Simulation summary

An Al atom (bonded to 3 Cl, and to N of the surface) of intact adsorbed AlCl3 on Si(100)(2×1) with 0.5 ML NH₂ and 0.5 ML H paired on each dimer, with NH₂ confined to one side of the row (at a coverage of 0.85/nm²) was studied in HSE06 ΔSCF on r2SCAN+rVV10 geometries (remark: not checked against measurements), where its core-level Al 2p3/2 binding-energy shift (relative to Al bonded to 3 Cl in gaseous AlCl3) equals -3.51 eV.
Within LDA, wz-AlN:B,Gd with 12.5% B and 12.5% Gd as percentages of all cation sites (zero external stress, random alloy modelled by one Al₃₆B₆Gd₆N₄₈ SQS) (remark: not checked against measurements) is found to have a lattice constant a of 3.147 Å and a lattice constant c of 4.972 Å.
polar orthorhombic (Pca21) ZrO2 with Lu on 6.25% of the cation sites and compensating vacancies on 1.56% of the O sites ((111) film at +2% biaxial strain, one quasi-random Zr30Lu2O63 cell) was studied in r2SCAN+rVV10, where its mean Bader charge of Lu equals 2.21 e, its mean Bader charge of Zr equals 2.69 e and its mean Bader charge of O equals -1.35 e.
The reaction Ru(EtCp)* + H2 → RuH(EtCp)* + H* (with that H on an atom that held the fragment) on amorphous Si3N4 with 4.3 NH2 and 4.3 NH per nm², carrying the product of N-H* + Ru(EtCp)(dmpd) → N-Ru(EtCp)* + Hdmpd (1.16 nm² cell, gas at 10 Pa) was studied in transition-state theory on ωB97M-V//r2SCAN+rVV10 (remark: not checked against measurements; a higher saddle may lie on the way; an unconfirmed saddle; from a constrained structure, not a true saddle; includes a rearrangement of the surface; its edge-sharing tetrahedra may be unusually reactive; one patch of a glass that a learned potential made; the precursor's own reaction is doubtful; the reference surface relaxed to a lower form; the slab has a lower form), where its Arrhenius activation energy of the reaction from the adsorbed state (250 °C) equals 0.84 eV, its log10 of the rate constant of the reaction from the adsorbed state in s⁻¹ (250 °C) equals 4.9 and its log10 of the forward rate per site in s⁻¹, ignoring the reverse reaction (250 °C) equals -3.6.
An O atom (bonded to 2 Ga and 1 Zn; 2.72 Å from the defect) at an O vacancy (charge 0; the missing O was bonded to 1 In, 2 Ga and 1 Zn; nearest metals Ga at 1.5 Å, Ga at 1.7 Å, Zn at 2.2 Å, In at 2.4 Å and Ga at 3.5 Å) in a-InGaZnO₄ was studied in r2SCAN (remark: such values missed their lab check; a learned potential made the glass), where its quadrupole coupling C_Q of ¹⁷O equals 5.93 MHz and its field-gradient asymmetry η equals 0.69.
Within LDA, Pb-doped rutile TiO₂ with 1 Pb replacing Ti and 1 O vacancy per 8 formula units (lowest-energy arrangement identified, zero stress, space group Cm (No. 8), axes of the ideal rutile cell with a ≤ b) (remark: not checked against measurements; the rutile cell is partly reconstructed; undoped rutile TiO2 comes out much too soft; includes local shifts around the defects) is found to have a mean polar displacement of Ti along a of 0.002 Å, a mean polar displacement of Ti along b of 0.002 Å and a mean polar displacement of Ti along c of 0.102 Å.
An In atom (neighbours O at 2.08, 2.12, 2.14, 2.17 and 2.18 Å; nearest metal Zn at 3.05 Å; 5.16 Å from the defect) at an O vacancy (charge +1; the missing O was bonded to 3 Zn; nearest metals Zn at 1.7 Å, Zn at 1.8 Å, Zn at 2.1 Å, Zn at 2.9 Å and Zn at 3.2 Å) in a-In-Zn-O (cation ratio In:Zn = 1:2) was studied in HSE06 on r2SCAN geometries (remark: a learned potential made the glass; it may ionize in a larger cell; this form is never the stable one in HSE06), where its net s spin on the atom (in its PAW sphere) equals 0.003 electrons, its net p spin on the atom (in its PAW sphere) equals 0.003 electrons and its net d spin on the atom (in its PAW sphere) equals 0.001 electrons.
Within transition-state theory on ωB97M-V//r2SCAN+rVV10, bis(acetylacetonato)dicarbonylruthenium adsorbed on a full inhibitor layer of acetic acid (bound by AcOH + OH* → C2H3O2* + H2O; 3.4 per nm²) on a-SiO₂ slab with 4.1 surface OH per nm² (10 Pa gas pressure, 1.45 nm² cell) (remark: not checked against measurements; crowded by its periodic images; one patch of a glass that a learned potential made; the slab has a lower form; with estimated vibrations) is found to have a log10 of the equilibrium fractional coverage by the intact molecule, ignoring reactions (250 °C) of -4.2.
Within PBEsol + non-self-consistent spin-orbit coupling on rescaled r2SCAN geometries, a suspended 1.25 nm diameter [110]-oriented nanowire of niobium phosphide NbP (I4₁md) (periodic Nb₁₈P₁₈ cell of 36 atoms, current parallel to the wire, at 300 K) (remark: not checked against measurements; partly reconstructed from the ideal cut; functionals differ widely on its moments; its moments gain little, and may vanish with more k-points; the k-mesh may miscount a channel) is found to have a ballistic conductance (Fermi level shifted by -0.2 eV) of 3.38 G₀, a ballistic conductance (Fermi level shifted by -0.1 eV) of 2.80 G₀, a ballistic conductance (Fermi level shifted by +0.1 eV) of 2.54 G₀ and a ballistic conductance (Fermi level shifted by +0.2 eV) of 3.43 G₀.
Within PBEsol (partly with r2SCAN force constants) + T-matrix and Boltzmann transport, Mg incorporated on the Ga sublattice in alpha-GaN (-1 charge state, 1 × 10²⁰ defects per cm³, excluding phonon scattering by free carriers) (remark: the same calculation in r2SCAN missed its lab check on dopants that give free carriers; the defect's scattering is probably a little low) is found to have a lattice thermal conductivity at 300 K (perpendicular to c) of 158 W/(m K) and a lattice thermal conductivity at 300 K (along c) of 153 W/(m K).
Within ωB97X-D3(BJ), the reactant complex of the gas-phase oxidative addition Ir(EtCp) + HI → IrH(EtCp)I (in the S = 1 spin state) is found to have a I-H distance (bond that the reaction breaks) of 1.62 Å, a I-H Mayer bond order (bond that the reaction breaks) of 0.93, a Ir-I distance (bond that the reaction forms) of 2.54 Å, a Ir-I Mayer bond order (bond that the reaction forms) of 0.73, a Ir-H distance (bond that the reaction forms) of 3.39 Å and a Ir-H Mayer bond order (bond that the reaction forms) of 0.03.
the calcium silicide CaSi₂ (R-3m) (at stoichiometry) was studied in r2SCAN + transition-state theory with r2SCAN vibrations (remark: this method missed its lab check on diffusion in compounds; a lower path may exist), where its Arrhenius activation energy at 300 °C of the net-transport (not tracer) diffusivity of whole formula units (along c) equals 6.20 eV, its log10 of the net-transport (not tracer) diffusivity of whole formula units in cm²/s at 100 °C (along c) equals -80.0, its log10 of the net-transport (not tracer) diffusivity of whole formula units in cm²/s at 300 °C (along c) equals -50.8, its log10 of the net-transport (not tracer) diffusivity of whole formula units in cm²/s at 400 °C (along c) equals -42.7, its prefactor of the net-transport (not tracer) diffusivity of whole formula units (along c) equals 5000 cm²/s and its activation volume of the net-transport (not tracer) diffusivity of whole formula units (along c) equals 0.73 atomic volumes.